r²SCAN+D3(BJ) gives monoclinic SbGa$_3$P$_2$As$_2$ in Cm (remark: doubtful: it includes the strain energy of another functional's geometry) a heat of formation of -0.2 eV per atom.
DFT-PBEsol gives monoclinic IrCr$_9$ in C2/m (remark: doubtful) a density of states within about 0.2 eV of the Fermi energy of 0.847 states/eV per atom, an electron spin polarization in an energy window around E$_F$ of 26.56 % and a maximum local spin moment of 0.931 Bohr magnetons.
SevenNet-0 (machine-learned potential) gives trigonal Co$_2$IrZr$_3$ in P$\bar{3}$m1 a heat of formation of -0.5 eV per atom.
PET-OMat-S (machine-learned potential) gives trigonal ZnPbTe$_2$ in P3m1 (remark: without LO-TO splitting) a highest phonon wavenumber at q = 0 (without LO–TO splitting) of 168 cm^-1.